Simulation summary

We ran r2SCAN+SOC on a (001) slab of HfTi4C2N3 [C2/m] (t_film = 19.3 Å) and found that its density of states within about 0.2 eV of the Fermi level is 0.316 states/eV per atom.

We ran r²SCAN on the (110) surface of AgSn4Se5 [I4/m] (19.6 Å film) and found that its density of states within about 0.2 eV of the Fermi level is 0.308 states/eV per atom.

When a (100) slab of Zr-Pd-Cu compound ZrPd2Cu [Pmmn] (t_film = 9.1 Å) is calculated with vdW-DF3-opt1, the density of states within about 0.2 eV of the Fermi level is 0.545 states/eV per atom.

When a (100) slab of Ni5Ge (nickel germanide) [Cmmm] (t_film = 5.3 Å) is calculated with HSE (remark: doubtful: the cells may be in different spin or electronic states, so their differences needn't come from the stated change), the density of states within about 0.2 eV of the Fermi level is 0.236 states/eV per atom, the spin polarisation near the Fermi level is 13.40 % and the largest spin moment on one atom is 0.992 μB.

When a (100) slab of W-Fe-Ni compound WFe2Ni [I-4m2] (t_film = 3.6 Å) is calculated with HSE, the density of states within about 0.2 eV of the Fermi level is 0.358 states/eV per atom, the spin polarisation near the Fermi level is -22.92 % and the largest spin moment on one atom is 3.365 μB.

We ran v2-sregTM on the Pt-In compound PtIn4 [P4/nbm] (remark: doubtful) and found that its density of states within about 0.2 eV of the Fermi level is 0.387 states/eV per atom.

We ran r2SCAN+SOC on a (101) slab of Mo4BSi [P4/mcc] (t_film = 7.4 Å) and found that its density of states within about 0.2 eV of the Fermi level is 0.587 states/eV per atom.

We ran LDA on a (110) slab of Mg-Y-Sc compound MgY2Sc [P4/mmm] (t_film = 9.9 Å) and found that its density of states within about 0.2 eV of the Fermi level is 1.812 states/eV per atom.